DFT results

amorphous indium gallium oxide with an atomic In:Ga ratio of 1:2, O atom (bonded to 1 In and 2 Ga; 3.17 Å from the defect) at interstitial H (charge -1; as H on metal; nearest metals Ga at 1.6 Å, In at 1.9 Å, Ga at 2.9 Å, Ga at 3.3 Å and In at 3.6 Å)
functional: DFT (r2SCAN)
remark: such values missed their lab check; a learned potential made the glass; usually not the lowest form at this charge; the sign means little, as η is near 1
quadrupole coupling C_Q of ¹⁷O: -3.78 MHz
field-gradient asymmetry η: 0.96

a-InGaZnO<sub>4</sub> obtained at a quenching rate of 3 K ps⁻¹, O atom (bonded to 2 In and 1 Ga; 2.87 Å from the defect) at an O vacancy (charge +2; the missing O was bonded to 2 Ga and 2 Zn; nearest metals Ga at 2.1 Å, Zn at 2.2 Å, Zn at 2.3 Å, Ga at 2.4 Å and In at 3.4 Å)
functional: HSE06 on r2SCAN geometries
remark: such values missed their lab check; a learned potential made the glass
quadrupole coupling C_Q of ¹⁷O: 4.63 MHz

amorphous In-Ga-Zn oxide (In:Ga:Zn = 2:1:3), O atom (bonded to 1 In, 2 Ga and 1 Zn at 1.89 to 2.53 Å), defect-free, quenched sample 6
functional: r2SCAN with semicore states
remark: such values missed their lab check; a learned potential made the glass
quadrupole coupling C_Q of ¹⁷O: -4.24 MHz

amorphous 3:2:1 indium-gallium-zinc oxide, O atom (bonded to 4 In; 2.98 Å from the defect) at an O vacancy (charge 0; the missing O was bonded to 3 In; nearest metals In at 1.9 Å, In at 1.9 Å, In at 2.5 Å, In at 3.0 Å and Ga at 3.4 Å)
functional: LAK on r2SCAN geometries
remark: such values missed their lab check; a learned potential made the glass
quadrupole coupling C_Q of ¹⁷O: -2.85 MHz

amorphous In-Zn oxide (In:Zn = 2:1), O atom (bonded to 4 In at 2.13 to 2.28 Å), defect-free, quenched sample 5
functional: r2SCAN with semicore states
remark: such values missed their lab check; a learned potential made the glass
quadrupole coupling C_Q of ¹⁷O: 2.38 MHz

amorphous gallium zinc oxide with an atomic Ga:Zn ratio of 2:1, O atom (bonded to 2 Ga and 1 Zn; 3.18 Å from the defect) at interstitial H (charge -1; as H on metal; nearest metals Zn at 1.7 Å, Ga at 1.7 Å, Ga at 2.8 Å, Ga at 3.0 Å and Ga at 3.4 Å)
functional: LAK on r2SCAN geometries
remark: such values missed their lab check; a learned potential made the glass; usually not the lowest form at this charge
quadrupole coupling C_Q of ¹⁷O: 4.93 MHz

amorphous indium gallium oxide with an atomic In:Ga ratio of 1:1, O atom (bonded to 3 In and 1 Ga at 2.00 to 2.19 Å), quenched structure 5, no defects
functional: r2SCAN with semicore states
remark: such values missed their lab check; a learned potential made the glass
quadrupole coupling C_Q of ¹⁷O: 2.20 MHz

amorphous 2:3:1 indium-gallium-zinc oxide, O atom (bonded to 2 In and 2 Ga; 3.97 Å from the defect) at interstitial H (charge -1; as H on metal; nearest metals Zn at 1.7 Å, Zn at 2.0 Å, In at 2.4 Å, In at 2.8 Å and Ga at 3.6 Å)
functional: LAK on r2SCAN geometries
remark: such values missed their lab check; a learned potential made the glass; usually not the lowest form at this charge; includes a lasting rearrangement of the glass
quadrupole coupling C_Q of ¹⁷O: 3.84 MHz

amorphous 3:1:1 indium-gallium-zinc oxide, O atom (bonded to 3 In and 1 Ga; 3.92 Å from the defect) at an O vacancy with one H 3.6 Å away (charge -1; as H on metal; the missing O was bonded to 3 In; the metals nearest to the vacant site are Ga at 1.7 Å, In at 1.7 Å, In at 2.3 Å, In at 3.1 Å and In at 3.1 Å)
functional: HSE06 on r2SCAN geometries
remark: such values missed their lab check; a learned potential made the glass; it may ionize in a larger cell; metals trap two of the electrons, and in HSE06 such forms are almost never as stable as charge +1
quadrupole coupling C_Q of ¹⁷O: 1.92 MHz

amorphous indium gallium oxide with an atomic In:Ga ratio of 3:1, O atom (neighbours In at 2.22 Å (which has 5 O), In at 2.22 Å (5 O), In at 2.23 Å (5 O), In at 2.25 Å (6 O); 2.55 Å from the defect) at an O vacancy holding one H (charge +1; as H on metal; the missing O was bonded to 4 In; nearest metals In at 2.0 Å, In at 2.2 Å, In at 2.4 Å, In at 2.6 Å and In at 3.3 Å)
functional: LAK on r2SCAN geometries
remark: such values missed their lab check; a learned potential made the glass
quadrupole coupling C_Q of ¹⁷O: -1.96 MHz
field-gradient asymmetry η: 0.59

amorphous In-Ga oxide (In:Ga = 2:1), O atom (bonded to 3 In and 1 Ga; to 2 In and 1 Ga without the defect; 3.25 Å from the defect) at an O vacancy holding one H (charge -1; as H on metal; the missing O was bonded to 2 In and 1 Ga; nearest metals Ga at 1.6 Å, In at 1.9 Å, In at 2.4 Å, In at 3.1 Å and Ga at 3.1 Å)
functional: HSE06 on r2SCAN geometries
remark: such values missed their lab check; a learned potential made the glass; metals trap two of the electrons, and in HSE06 such forms are almost never as stable as charge +1
quadrupole coupling C_Q of ¹⁷O: 3.09 MHz

amorphous indium gallium oxide with an atomic In:Ga ratio of 1:5, O atom (bonded to 2 In and 1 Ga at 1.90 to 2.21 Å), quenched structure 5, no defects
functional: LAK on r2SCAN geometries
remark: such values missed their lab check; a learned potential made the glass; the sign means little, as η is near 1
quadrupole coupling C_Q of ¹⁷O: 4.98 MHz

amorphous gallium zinc oxide with an atomic Ga:Zn ratio of 5:1, O atom (bonded to 3 Ga; 2.77 Å from the defect) at interstitial H (charge -1; as a hydroxyl; nearest metals Ga at 2.5 Å, Ga at 2.5 Å, Ga at 2.5 Å, Zn at 2.6 Å and Ga at 3.2 Å)
functional: DFT (r2SCAN)
remark: such values missed their lab check; a learned potential made the glass; metals trap two of the electrons
quadrupole coupling C_Q of ¹⁷O: 2.73 MHz
field-gradient asymmetry η: 0.26

amorphous 4:1:1 indium-gallium-zinc oxide, O atom (bonded to 2 In, 1 Ga and 1 Zn; 3.11 Å from the defect) at an O vacancy (charge +2; the missing O was bonded to 2 In and 1 Ga; nearest metals In at 2.0 Å, Ga at 2.1 Å, In at 2.7 Å, Zn at 3.1 Å and Ga at 3.1 Å)
functional: LAK on r2SCAN geometries
remark: such values missed their lab check; a learned potential made the glass
quadrupole coupling C_Q of ¹⁷O: 1.70 MHz

amorphous indium zinc oxide with an atomic In:Zn ratio of 5:1, O atom (of a hydroxyl; neighbours In at 2.24 Å (which has 6 O), In at 2.37 Å (6 O), In at 2.46 Å (6 O); H at 0.971 Å; 0.97 Å from the defect) at interstitial H (charge +1; as a hydroxyl; nearest metals In at 2.7 Å, Zn at 2.7 Å, In at 2.8 Å, In at 2.9 Å and In at 3.2 Å)
functional: DFT (r2SCAN)
remark: such values missed their lab check; a learned potential made the glass; includes a lasting rearrangement of the glass
quadrupole coupling C_Q of ¹⁷O: -6.77 MHz
field-gradient asymmetry η: 0.32

amorphous 1:4:1 indium-gallium-zinc oxide, O atom (bonded to 1 In, 1 Ga and 1 Zn; 3.29 Å from the defect) at interstitial H (charge -1; as H on metal; nearest metals Zn at 1.7 Å, Zn at 1.7 Å, Ga at 2.6 Å, Ga at 3.1 Å and In at 3.3 Å)
functional: LAK on r2SCAN geometries
remark: such values missed their lab check; a learned potential made the glass; usually not the lowest form at this charge
quadrupole coupling C_Q of ¹⁷O: 3.41 MHz

amorphous gallium zinc oxide with an atomic Ga:Zn ratio of 1:2, O atom (bonded to 4 Zn at 1.86 to 2.08 Å), quenched structure 6, no defects
functional: r2SCAN with semicore states
remark: such values missed their lab check; a learned potential made the glass
quadrupole coupling C_Q of ¹⁷O: 3.45 MHz

non-crystalline In<sub>2</sub>O<sub>3</sub>, O atom (bonded to 4 In; 2.71 Å from the defect) at an O vacancy holding one H (charge +1; as H on metal; the missing O was bonded to 4 In; nearest metals In at 2.3 Å, In at 2.4 Å, In at 2.5 Å, In at 2.5 Å and In at 3.0 Å)
functional: LAK on r2SCAN geometries
remark: such values missed their lab check; a learned potential made the glass
quadrupole coupling C_Q of ¹⁷O: 3.91 MHz

amorphous In-Zn oxide (In:Zn = 1:1), O atom (of a hydroxyl; neighbours Zn at 2.13 Å (which has 4 O), In at 2.24 Å (6 O), In at 2.40 Å (5 O); H at 0.990 Å; 0.99 Å from the defect) at interstitial H (charge +1; as a hydroxyl; nearest metals Zn at 2.2 Å, In at 2.6 Å, In at 2.7 Å, In at 2.7 Å and In at 2.9 Å)
functional: HSE06 on r2SCAN geometries
remark: such values missed their lab check; a learned potential made the glass
quadrupole coupling C_Q of ¹⁷O: -4.31 MHz
field-gradient asymmetry η: 0.83

amorphous 2:1:2 indium-gallium-zinc oxide, O atom (bonded to 2 In, 1 Ga and 1 Zn; 3.37 Å from the defect) at an O vacancy (charge +2; the missing O was bonded to 3 In and 1 Zn; nearest metals Zn at 2.0 Å, In at 2.2 Å, In at 2.6 Å, Zn at 2.8 Å and In at 3.2 Å)
functional: HSE06 on r2SCAN geometries
remark: such values missed their lab check; a learned potential made the glass; the sign means little, as η is near 1
quadrupole coupling C_Q of ¹⁷O: -3.65 MHz

amorphous In-Ga-Zn oxide (In:Ga:Zn = 1:2:1), O atom (bonded to 2 Ga and 2 Zn; 3.69 Å from the defect) at an O vacancy with one H 3.3 Å away (charge -1; as H on metal; the missing O was bonded to 2 Ga and 1 Zn; the metals nearest to the vacant site are In at 1.5 Å, Ga at 1.8 Å, Zn at 2.1 Å, In at 3.2 Å and Ga at 3.3 Å)
functional: DFT (r2SCAN)
remark: such values missed their lab check; a learned potential made the glass; metals trap two of the electrons, and in HSE06 such forms are almost never as stable as charge +1; the sign means little, as η is near 1
quadrupole coupling C_Q of ¹⁷O: -2.05 MHz
field-gradient asymmetry η: 0.99

amorphous Ga-Zn oxide (Ga:Zn = 1:5), O atom (bonded to 4 Zn; 3.70 Å from the defect) at an O vacancy holding two H (charge +2; as one H on metal and a hydroxyl; the missing O was bonded to 1 Ga and 3 Zn; nearest metals Ga at 1.7 Å, Zn at 2.1 Å, Zn at 2.1 Å, Zn at 2.3 Å and Zn at 3.4 Å)
functional: HSE06 on r2SCAN geometries
remark: such values missed their lab check; a learned potential made the glass; the sign means little, as η is near 1
quadrupole coupling C_Q of ¹⁷O: -1.41 MHz

amorphous 1:1:2 indium-gallium-zinc oxide, O atom (bonded to 2 In and 2 Zn; 2.52 Å from the defect) at an O vacancy holding one H (charge -1; as H on metal; the missing O was bonded to 1 In and 3 Zn; nearest metals Zn at 1.7 Å, In at 1.8 Å, Zn at 2.2 Å, Zn at 2.5 Å and Zn at 3.5 Å)
functional: HSE06 on r2SCAN geometries
remark: such values missed their lab check; a learned potential made the glass; it may ionize in a larger cell; metals trap two of the electrons, and in HSE06 such forms are almost never as stable as charge +1
quadrupole coupling C_Q of ¹⁷O: 2.98 MHz

amorphous 4:2:3 indium-gallium-zinc oxide, O atom (bonded to 2 In and 1 Zn; 3.75 Å from the defect) at an O vacancy with one H 3.4 Å away (charge -1; as H on metal; the missing O was bonded to 1 In, 1 Ga and 2 Zn; the metals nearest to the vacant site are In at 1.4 Å, In at 2.1 Å, In at 2.1 Å, Zn at 3.0 Å and Ga at 3.4 Å)
functional: LAK on r2SCAN geometries
remark: such values missed their lab check; a learned potential made the glass; metals trap two of the electrons, and in HSE06 such forms are almost never as stable as charge +1
quadrupole coupling C_Q of ¹⁷O: 4.90 MHz

amorphous gallium zinc oxide with an atomic Ga:Zn ratio of 1:1, O atom (bonded to 2 Ga and 1 Zn; 2.59 Å from the defect) at interstitial H (charge -1; as H on metal; nearest metals Zn at 1.6 Å, Zn at 1.6 Å, Ga at 2.7 Å, Ga at 3.0 Å and Ga at 3.4 Å)
functional: HSE06 on r2SCAN geometries
remark: such values missed their lab check; a learned potential made the glass; usually not the lowest form at this charge; includes a lasting rearrangement of the glass
quadrupole coupling C_Q of ¹⁷O: 6.12 MHz

non-crystalline Ga<sub>2</sub>O<sub>3</sub>, O atom (bonded to 3 Ga; 3.29 Å from the defect) at an O vacancy (charge +2; the missing O was bonded to 3 Ga; nearest metals Ga at 2.1 Å, Ga at 2.1 Å, Ga at 2.2 Å, Ga at 3.1 Å and Ga at 3.1 Å)
functional: LAK on r2SCAN geometries
remark: such values missed their lab check; a learned potential made the glass
quadrupole coupling C_Q of ¹⁷O: 5.87 MHz

amorphous In-Zn oxide (In:Zn = 1:3), O atom (of a hydroxyl; neighbours Zn at 1.97 Å (which has 5 O), Zn at 2.00 Å (4 O), Zn at 2.02 Å (4 O); H at 1.000 Å; 1.0 Å from the defect) at interstitial H (charge -1; as a hydroxyl; nearest metals Zn at 2.2 Å, Zn at 2.4 Å, Zn at 2.5 Å, Zn at 2.5 Å and Zn at 2.6 Å)
functional: HSE06 on r2SCAN geometries
remark: such values missed their lab check; a learned potential made the glass; it may ionize in a larger cell; metals trap two of the electrons, and in HSE06 such forms are almost never as stable as charge +1
quadrupole coupling C_Q of ¹⁷O: -4.20 MHz
field-gradient asymmetry η: 0.12